Calculated properties

Within vdW-DF, SnPbHf$_{2}$O$_{6}$ (No. 38) is found to have a mean electron mass of 0.37 electron masses.